First-principles data

Q: What does r²SCAN+rVV10 give for the reaction N2H4(g) → NH2* + NH2* (dissociative adsorption; NH2 goes to the Al atom and NH2 to the N atom) at two top atoms that face each other across a trough (bare Al and bare N) on clean AlN(10-10) surface (1.23 nm² cell)?
A: The Δμz per cell at the TS relative to the surface before reaction (z along the outward normal) is 0.51 e Å and the product-state change in the outward cell dipole, referenced to the surface before the step is 0.49 e Å.

Q: What does r²SCAN+rVV10 give for the reaction C3H7* → H* + C3H6(g) (β-hydride elimination; the group's β H atom goes to the Si atom that bore the alkyl) at the two atoms of one dimer (Si-C3H7 and Si-H) on (2×1)-reconstructed Si(001) slab with the remaining surface sites capped by H atoms (2.36 nm² cell)?
A: The Δμz per cell at the TS relative to the surface before reaction (z along the outward normal) is 0.39 e Å, the Hirshfeld charge Q_Hirsh (reacting Si, TS) is 0.12 e, the Hirshfeld charge Q_Hirsh (reacting H, TS) is -0.10 e and the Δμz per cell (z outward, surface after the step minus surface before, any gaseous product removed) is -0.14 e Å.